First-principles data

At the r²SCAN level, La2MgIn (Fm-3m) shows a plasma frequency of 2.27 eV, a rms Fermi velocity of 2.68 ×10⁵ m/s and a resistivity times mean free path of 29.2 ×10⁻¹⁶ Ω m².
At the r²SCAN + spin-orbit coupling level, CsK4GaO4 (Pbca) shows a valence spin splitting of 0.00 meV, a valence spin splitting coefficient α of 0.00 eV Å, a conduction spin splitting of 0.00 meV and a conduction spin splitting coefficient α of 0.00 eV Å.